| Crystal | Space group | Case | Theory | Remark | Result |
|---|---|---|---|---|---|
| α-BaZn2As2(001) surface | Pnma | - | DFT (r2SCAN) | on (001), with the saddle 0.62 eV below the gas | barrier to splitting gaseous H2O in r2SCAN 0.00 eV |
| rubidium ozonide | P21 | - | DFT (r2SCAN) | - | volume 18 Å³/atom |
| La3Au4 | R-3 | - | DFT (r2SCAN) | - | energy of formation -0.9 eV/atom |
| La27WPt17 | P1 | dilute W solute | DFT (r2SCAN) | - | heat of solution of the dopant 2.17 eV; heat of solution of the dopant at saturation 2.17 eV; change of volume by one atom of the dopant 1.3 Å³; binding energy of the dopant with a vacancy -0.05 eV |
| antimony arsenide | R3m | - | optB86b-vdW | - | net moment 0.0 μB/atom |
| hexagonal lithium peroxide(10-10) surface | P63/mmc | - | DFT (r2SCAN) | on (10−10), next to O | energy of CH4's fragments side by side in r2SCAN -1.08 eV |
| Cs2TeSe4 | C2/m | - | r²SCAN+rVV10 | - | density 4.79 g/cm³; energy above competing phases -15 meV/atom; cohesive energy 2.90 eV/atom |
| HfPdCu(103) surface | I4mm | - | DFT (r2SCAN) | - | surface energy 2.2 J/m2 |
| La27Pt17Si | P1 | - | DFT (r2SCAN) | - | volume 28 Å³/atom |
| MnNi7As2 | I4/mmm | (116) surface, slab: large | RPBE | - | adsorption energy of H by RPBE -0.60 eV; adsorption energy of N by RPBE -0.05 eV; adsorption energy of H less that of N by RPBE -0.55 eV |
| NbSi | Cmcm | single gallium impurity atom | DFT (r2SCAN) | - | heat of solution of Ga 0.06 eV; heat of solution of Ga at saturation 0.20 eV; change of volume by one atom of Ga 2.6 Å³ |
| Cu7Si | Fm-3m | (331) surface | DFT (r2SCAN) | - | surface energy 1.7 J/m2 |
| Cu2CoTeO6 | I212121 | - | r²SCAN+U | - | net moment 0.0 μB/atom |
| palmierite-type Ba3Nb2O8(10-11) surface | R-3m | - | HSE06, as a correction to r²SCAN | about 1.4 eV more on a face of like energy; the crystal distorts in a learned potential | ionisation energy by HSE06 5.79 eV; electron affinity by HSE06 -0.35 eV |
| In5Sn2Bi5 | C2/m | - | r²SCAN+rVV10 | - | volume 29 Å³/atom |
| Ba4TiRu3O12 | R-3m | - | DFT (r2SCAN) | - | largest atomic moment 1.08 μB; magnetisation 0.00 T; lead of parallel spins over the best other order -26 meV per magnetic atom |
| InMo3S3 | P63/m | - | r²SCAN+rVV10 | - | net moment 0.0 μB/atom |
| Co3Al2B2 | Cmmm | - | DFT (r2SCAN) | - | elongation of the equilibrium shape 1.09; flatness of the equilibrium shape 1.1; share of the equilibrium shape on its main form of face 48 %; mean surface energy of the equilibrium shape 1.853 J/m²; formation energy of a 5 nm particle -0.197 eV per atom; sphericity of the equilibrium shape 0.92 |
| 6H-CaAlSi | - | - | DFT (PBEsol) | - | surface energy of the lowest termination of the easiest face 0.96 J/m² |
| GeSi2S6 | C2/c | - | r²SCAN+rVV10 | - | bulk modulus 32 GPa |
| Cu2MgSnTe4 | I-42m | - | DFT (r2SCAN) | - | net moment 0.0 μB/atom |
| Zr2IrAl3 | R-3m | (11-20) surface | DFT (r2SCAN) | - | work function 4.2 eV |
| beta-cadmium diphosphide | - | substitutional Na on the Cd site | the study of a defect (r²SCAN, against HSE06's band edges) | - | defect's formation energy in mid-gap, under the growth that favours it 0.85 eV; defect's formation energy in mid-gap on its cheapest site, under the growth that favours it 0.85 eV |
| orthorhombic lanthanum lutetium oxide | - | - | r²SCAN+rVV10 | - | density 8.25 g/cm³; energy above competing phases -16 meV/atom; cohesive energy 7.28 eV/atom |